First-principles data

orthorhombic NaIn2Br3 in Immm, orthorhombic by r²SCAN → me* 0.44 mₑ
tetragonal YAgSe2 in P-42_1m, tetragonal by GW (G0W0@r2SCAN) → calculated direct band gap 1.886 eV
HfAuAl in F-43m by GGA-PBEsol → me* 0.31 mₑ
WMo2S4Te2 in Cm, +2% uniaxial strain along [010], other dimensions held by PET-OMat-S+D3(BJ) (machine-learned potential) (remark: without LO-TO splitting) → top zone-centre optical mode 426 1/cm
tetragonal Co5Al4Ge in P4/mmm, tetragonal, uniaxially strained by -0.5% along [001] by GGA-PBEsol → calculated E_gap 0.0 eV
hexagonal TiPdS2 in P-6m2, hexagonal by HSE06 → min. optical phonon freq. at Γ (imag. as negative) 90.61 1/cm
orthorhombic HfPbO4 in Pmmm, orthorhombic by GGA-PBEsol → calculated E_gap 0.3 eV
V2MoTe6 in C2/m by HSE06 → density of states N(E) averaged over approximately EF ± 0.4 eV 0.262 states/eV per atom
monoclinic Al3BNP3 in Cm, monoclinic by MACE-MPA-0 (machine-learned potential) → atomic volume 16 Å3/atom
monoclinic PbGe3Se2Te2 in Cm, monoclinic by HISS → calculated direct band gap 1.245 eV, hole eff. mass (directional harmonic avg.) 0.306 mₑ
orthorhombic TiWPtAl3 in Amm2, orthorhombic by LDA (remark: doubtful: it includes the strain energy of another functional's geometry) → formation enthalpy -0.5 eV per atom
tetragonal WCu4Al3 in P4/mmm, tetragonal by r²SCAN → density of states N(E) averaged over approximately EF ± 0.2 eV 0.247 states/eV per atom
AuCu4Sb in F-43m by HSEsol → calculated E_gap 0.0 eV
monoclinic PbHg2S3 in Cc, monoclinic by r²SCAN → mean Pb-site bond distance (CN = 4) 2.832 Å
tetragonal LiAu5Al in P4/mmm, tetragonal by HSE06 → density of states N(E) averaged over approximately EF ± 0.2 eV 0.238 states/eV per atom
tetragonal Ag4TiTe4 in I-42m, tetragonal by HSE06 → calculated direct band gap 1.851 eV
rhombohedral RbRhTe2 in R-3m, rhombohedral by TM → formation enthalpy -0.6 eV per atom
tetragonal TiGa2Al in I4/mmm, tetragonal by GGA-PBEsol → elastic constant C13 54.47 GPa, elastic constant C33 214.0 GPa, elastic constant C44 86.83 GPa, Drude ħω_p (rms average over x, y and z) 4.417 eV, in-plane Drude plasma frequency 4.511 eV, intraband plasma frequency ωp (E ∥ c) 4.221 eV
cubic lithium rubidium sulfate in F-43m, cubic by MACE-MPA-0 (machine-learned potential) → G_Hill 18.32 GPa, modulus of elasticity (Hill average) 48.39 GPa, elastic constant C11 58.27 GPa, elastic constant C12 38.40 GPa, elastic constant C44 27.56 GPa, Poisson's ratio νH in the Hill approximation 0.321
rhombohedral rubidium hexafluorobromate in R-3m, rhombohedral, same cell size and shape as KBrF6 by r²SCAN → calculated direct band gap 4.175 eV
tetragonal AgCuZnSiSe4 in I-4, tetragonal by r²SCAN → min. optical phonon freq. at Γ (imag. as negative) 47.24 1/cm
Zn2C in P63/mmc by HSE12+SOC → calculated E_gap 0.0 eV
monoclinic ordered Rb0.5Cs0.25K0.25AgSe in C2/m, monoclinic, same cell size and shape as Rb2CsKAg4Te4 by GGA-PBEsol → min. optical phonon freq. at Γ (imag. as negative) 29.26 1/cm
monoclinic strontium aluminate in C2, monoclinic, (010) in-plane biaxial strain of +1.5%, no out-of-plane cell relaxation by GGA-PBEsol → static dielectric constant 13